Compound & Space group & Case & Method & Remark & Result \\
\hline
KTlBr4 & Pnna & (001) surface, ending in 2 Br over TlBr2, from the bulk band edges & HSE06 & - & electron affinity (EA) 5.00 eV \\
SrSnS3 & Pnma & interstitial H & HSE06 & further charges may be stable & transition level ε(+/0) measured from the VBM 1.58 eV; transition level ε(+/0) measured down from the CBM 0.03 eV \\
TmAcWO$_{6}$ & P312, #149 & Gd on the Ac site & HSE06 & further charges may be stable; 4f levels left out & transition level ε(2+/0) measured from the VBM 0.86 eV; transition level ε(2+/0) measured down from the CBM 3.82 eV \\
GaN & P63mc & Ta migration by the interstitial mechanism, wurtzite, charge +3 & r2SCAN & In r2SCAN a form with the displaced host atom further from the guest, or the host further rearranged, lies up to 0.2 eV below the lowest compact form & 2D migration barrier in the (0 0 1) plane 1.42 eV; upper-bound migration barrier for 3D percolation 1.81 eV \\
YScMg$_{2}$Ag$_{4}$ & R$\bar{3}$m, #166 & (0001) slab, a half-occupied layer of Ag termination above Mg and, on the other side, a half-occupied layer of Ag termination above Y & r2SCAN & - & mean surface energy γ 1.15 J m⁻²; mean tensile surface stress τ (in-plane average) 1.1 N/m \\
alpha-Al2O3 & R-3c & Ge on Al's site next to N on O's site & HSE06 & Ge_Al–N_O(+4) may not be converged & E$_{b}$ for Ge$_{\mathrm{Al}}^{•}$ + N$_{\mathrm{O}}^{•••}$ ⇌ (Ge$_{\mathrm{Al}}$-N$_{\mathrm{O}}$)$^{••••}$ (energy released on pairing) -1.11 eV \\
Fe2CoAl & Immm & (011) surface, ending in half a plane of Al over Fe & r2SCAN & - & WF 4.27 eV \\
Na$_{2}$CuAs & Cmcm, #63 & (110) slab, Na termination above As, from the bulk band edges & r2SCAN & - & valence band maximum below the vacuum level 2.83 eV \\
Ba$_{5}$SrO$_{6}$ & C2/m, #12 & Ba vacancy, site 4g at 0 0.34 0 & r²SCAN with HSE06 band edges & further charges may be stable & number of unpaired electrons in the -1 charge state 1; number of unpaired electrons in the -2 charge state 0.00 \\
monoclinic zirconia & - & Ti interstitial & HSE06 & - & spectral width of the emission at T = 300 K (e⁻ capture, initial q = +4) 0.74 eV \\
α-quartz GeO2 & P3121 & Si on Ge's site next to Y on Ge's site & HSE06 & Si_Ge–Y_Ge can rearrange into a lower defect; the host may rearrange around Si_Ge–Y_Ge(+2); Y_Ge can rearrange into a lower defect; the host may rearrange around Y_Ge(+2); a lower state of Y_Ge(+2) may be missing & E$_{b}$ for Fermi level at the host's own trapped hole's level (energy released on pairing) 0.06 eV \\
Sc2CF2 & P-3m1 & B on C's site & r²SCAN+rVV10 with HSE06 band edges & - & number of unpaired electrons in the +1 charge state 2; number of unpaired electrons in the 0 charge state 1; number of unpaired electrons in the -1 charge state 0.00 \\